crystal & system & method & Wiberg bond order from cobalt to the ligand's sulfuryl O & Co–OH2 Wiberg bond index \\
\hline
[Co(SO$_{4}$)$_{2}$(H$_{2}$O)$_{4}$]⁻ dissolved in water & octahedral, singlet, ligand bound by 2 sulfuryl O; ligand, in any protonation state: sulfate & ωB97M-V/SMD//B3LYP-D4 with no outer waters & 0.39 & 0.36 \\